Simulation summary

- gaseous BH2(OEt), name: ethoxyborane: binary-encounter-Bethe (BEB) theory on G0W0 levels//ωB97X-D3(BJ) (remark: not checked against measurements) Maxwellian-averaged ionization rate coefficient at an electron temperature of 2 eV 1.1e-16 m³/s, Maxwellian-averaged ionization rate coefficient at an electron temperature of 3 eV 1.2e-15 m³/s, Maxwellian-averaged ionization rate coefficient at an electron temperature of 5 eV 9.8e-15 m³/s, Maxwellian-averaged ionization rate coefficient at an electron temperature of 10 eV 6e-14 m³/s
- C2H5 adsorbed on Mo(110) precovered with 8.9 Cl per nm², 1.12 nm² cell: rev-vdW-DF2 (remark: this method missed its lab check on clean surfaces) formation energy ΔEf with respect to gaseous CH₄ and H₂ 2.10 eV, ΔE_ads relative to the clean surface (positive = weaker adsorption) 1.70 eV
- conversion of H₂O and Si(OH)₃(SiH₂F) to SiH₃F and Si(OH)₄ in an aqueous medium, undissociated molecules at 1 mol/L in pure water, no explicit solvent: PBE0-D3(BJ)/SMD//B3LYP-D4 (remark: checked against only a few measurements) reaction free energy at 25 °C -117.8 kJ mol⁻¹
- the gas-phase reaction Hf(MeCp)2(CH3)2 + cyclo[CH2SiH2CH2SiH2] → Hf(CH2SiH2CH2SiH2(cyclo[CHCHCHCHC(CH3)]))(MeCp)(CH3)2, second reactant: a molecular model of a carbosilane ring of two Si; surface modeled: a low-k organosilicate: transition-state theory with Eckart tunneling on r2SCAN-D4//ωB97X-D3(BJ) (remark: not checked against measurements; another of the model's groups binds in the highest saddle, which may lie too low; part of the path wasn't followed, so the barrier may be higher) log10 of the high-pressure-limit rate constant (cm³ molecule⁻¹ s⁻¹) at 100 °C -45.7, log10 of the high-pressure-limit rate constant (cm³ molecule⁻¹ s⁻¹) at 200 °C -39.4, log10 of the high-pressure-limit rate constant (cm³ molecule⁻¹ s⁻¹) at 300 °C -35.4, log10 of the high-pressure-limit rate constant (cm³ molecule⁻¹ s⁻¹) at 400 °C -32.5
- a-InGaZnO (In:Ga:Zn = 1:1:2), Zn atom (neighbours O at 1.96, 1.98 and 2.03 Å; H at 1.73 Å; nearest metal Ga at 2.75 Å; 1.73 Å from the defect) at interstitial H (charge -1; as H on metal; nearest metals Zn at 1.7 Å, In at 2.0 Å, In at 2.8 Å, Zn at 3.1 Å and Ga at 3.4 Å): HSE06 ΔSCF on r2SCAN geometries (remark: not checked against measurements; a learned potential made the glass; usually not the lowest form at this charge; without the cell's charged background, about 0.2 eV higher per unit of positive charge) Zn 2p chemical shift in binding energy, referenced to the average of all Zn sites in the defect-free film -0.06 eV
- rhombohedral LaAlO3 in R-3c, N on O's site next to N on O's site, charge +3, C1 symmetry, atom: the other of the defect's two N, with 1 N, 1 Al and 2 La as neighbours: r2SCAN on-site force constant along the stiffest axis (all other atoms fixed) 87.1 eV/Å², on-site force constant along the intermediate principal axis (all other atoms fixed) 14.6 eV/Å², on-site force constant along the softest direction (all other atoms fixed) 6.12 eV/Å²
- amorphous In-Zn-O with In:Zn = 1:1, In atom (bonded to 4 O; 3.79 Å from the defect) at an O vacancy holding two H (charge +2; as one H on metal and a hydroxyl; the missing O was bonded to 3 In and 1 Zn; nearest metals Zn at 1.8 Å, In at 2.2 Å, In at 2.3 Å, In at 2.8 Å and In at 3.0 Å): HSE06 on r2SCAN geometries (remark: such values missed their lab check, which had only other elements; a learned potential made the glass) ¹¹⁵In quadrupolar coupling constant C_Q 333 MHz
- amorphous In-Zn oxide (In:Zn = 2:1), O atom (bonded to 2 In and 2 Zn; 3.31 Å from the defect) at interstitial H (charge -1; as a hydroxyl; nearest metals Zn at 2.4 Å, In at 2.5 Å, Zn at 2.6 Å, In at 2.8 Å and In at 3.1 Å): HSE06 on r2SCAN geometries (remark: such values missed their lab check; a learned potential made the glass; metals trap two of the electrons, and in HSE06 such forms are almost never as stable as charge +1; includes a lasting rearrangement of the glass) ¹⁷O quadrupolar coupling constant C_Q 2.47 MHz
- additional vanadium atom in the amorphous Ti₃₅Al₁₅N₅₀ matrix, relaxed from the largest voids, mean over sites: r2SCAN (remark: not checked against measurements; a learned potential made the glass) heat of solution relative to bulk V 0.31 eV
- Ag3Sn in Pmmn, D0a structure, axes b < c < a, in tension along [100], other stresses relaxed: r2SCAN lateral strain ε_lat parallel to [010] at 1% axial extension -0.3 %, lateral strain ε_lat parallel to [010] at 2.5% axial extension -0.7 %, lateral strain ε_lat parallel to [010] at 5% axial extension -1.3 %, lateral strain ε_lat parallel to [010] at 7.5% axial extension -1.7 %, lateral strain ε_lat parallel to [010] at 8.8% axial extension -2.1 %, lateral strain ε_lat parallel to [010] at 9.3% axial extension -2.2 %
- an O vacancy near the interface of amorphous Al2O3 on monolayer MoS2, 2.6 Å into the amorphous Al2O3 from interface 2, at a site bonded to 3 Al: HISS (remark: one site in one model; shallow levels aren't counted; a nearby site is lower; a lower state of another sort isn't counted; a lower structure may be missing) charge state of lowest formation energy for EF at the MoS₂ monolayer VBM 2 e, stable charge state with the Fermi level at the conduction band minimum of monolayer MoS₂ 1 e
- otherwise H-covered 3C-SiC(001)-2×1, reaction C2H4(g) → C2H4* (addition to dangling bonds; one C atom bonds to each site) at the two atoms of one dimer (bare Si and bare Si), 1.52 nm² cell: rev-vdW-DF2//r2SCAN+rVV10 (remark: not checked against measurements; its electronic state is in doubt; one of the step's bonds has already formed) pre-reaction adsorption energy, negative when bound -0.70 eV
- Hf-doped MgZnO₂ (Pmc2₁) with 3.12% of the Mg sites replaced by Hf (6.6×10²⁰ cm⁻³), ordered alloy, periodic array of neutral dopants, at the undoped r2SCAN lattice, no spin-orbit coupling: TASK on r2SCAN geometries (remark: the same calculation in HSE06 missed its lab check; the Fermi level is uncertain) Fermi level position with respect to the valence band edge (EF − Ev) 4.660 eV, optical band gap widening 0.890 eV
- amorphous GeS2, one Kr atom: rev-vdW-DF2 on r2SCAN+rVV10 geometries (remark: not checked against measurements; a learned potential made the glass; in some cells what the saddle joins is unconfirmed, or the barrier is only a lower bound for its path) 5-cell median of the bottleneck energy on the easiest permeation path through the glass, relative to the permeant in vacuum 0.66 eV, median Ea for diffusion (highest transition state on the easiest route through the glass vs. the most stable site, n = 5 cells) 0.93 eV
- Mg-substituted wurtzite ZnS (50% cation-site substitution), stress-free, one quasi-random Zn24Mg24S48 cell, single domain: PBEsol (remark: not checked against measurements) d33 7.1 pm/V, d31 -3.5 pm/V, d15 -7.9 pm/V, film piezoelectric modulus d33,f under substrate clamping, along c 4.11 pm/V
- Lu₂Ni₂In in Cmmm, orthorhombic, (100) top surface, current in that plane and perpendicular to [001], single crystal with fully diffuse surfaces, with the a axis shorter than b: r2SCAN + a Boltzmann size-effect model (remark: not checked against measurements; its bulk resistivity comes from a calculation that missed its lab check) resistivity of a 5 nm wide square wire at 295 K 75.6 μΩ cm, resistivity of a 10 nm wide square wire at 295 K 55.7 μΩ cm, resistivity of a 20 nm wide square wire at 295 K 45.0 μΩ cm